At the r²SCAN+U level, NaAgCo2O4 [P-6m2] shows a net magnetic moment μ of 0.00 Bohr magnetons per atom.
At the r²SCAN+rVV10 level, BaHg₂ [Imma] shows a spectral bandwidth of optical hyperbolicity of 0.00 eV, a metric chroma (C*) of 8, a L* colour parameter of 79, an a* (redness/greenness) of 0.00, a CIELAB b* of 8 and a minimum ħω_p over polarizations of 3.07 eV.
According to DFT-r2SCAN, Y₂CH₂ [P3̄m1] has a net magnetic moment μ of 0.00 Bohr magnetons per atom.
According to harmonic phonons in HSE06 (as a correction to r²SCAN's), KCuS [Pnma] (element: Cu) has a lowest HSE06 optical phonon frequency at Γ (negative if imaginary) of 28 cm-1, a HSE06 hybrid-functional frequency of the top Gamma-point mode excluding the LO shift of 412 cm-1, a minimum phonon frequency over cell-doubling q-points from HSE06 (negative values denote imaginary frequencies) of 20 cm-1, a HSE06 imaginary soft-mode frequency (most negative value, 0 if none) of 0 cm-1, an upper limit of the phonon spectrum calculated with HSE06 of 420 cm-1 and a HSE06 mean phonon frequency ⟨ω⟩ of 155 cm-1.
At the an independent-particle absorption spectrum (r²SCAN, shifted to HSE06's gap) level, zircon-type BNbO₄ (remark: by direct transitions alone, 0.21 eV above the indirect gap) shows an absorption onset (α = 1 μm⁻¹) of 4.45 eV.
At the DFT-r2SCAN level, BiKO₆Sr₃ [C2/c] shows a net magnetic moment μ of 0.00 Bohr magnetons per atom.
At the HSE06 with spin-orbit coupling level, BiInLi₂S₄ [P2/c] shows a ΔE_g (smallest vertical gap minus band gap, HSE06 with SOC) of 0.46 eV and a decrease in the HSE06 bandgap on including SOC of 0.13 eV.
According to r²SCAN+rVV10, CuMg₂ [Fddd] has a net magnetic moment μ of 0.00 Bohr magnetons per atom.
According to DFT-r2SCAN, double perovskite lanthanum zinc titanate has a net magnetic moment μ of 0.00 Bohr magnetons per atom.
At the r²SCAN+rVV10 level, AuSnAs [P213] shows a net magnetic moment μ of 0.00 Bohr magnetons per atom.
At the DFT-HSE06 level, ClI₃Zn₂ [P222₁] shows a calculated electronic band gap of 4.23 eV.
At the DFT-PBEsol level, CaSiN₂ (calcium silicon nitride) [I4̄2d] shows a piezoelectric coefficient e_33 along the direction of its maximum of 1.48 C/m², a largest d_33 over all crystal orientations of 13.1 pC/N, a piezoelectric voltage coefficient g_33 along the direction of its maximum of 78.5 mV m/N, a largest shear component of the piezoelectric tensor d_ij of 58.5 pC/N, a d_h of 0.0 pC/N and a maximum thickness-mode coupling k_t² for longitudinal bulk acoustic waves of 5.9 %.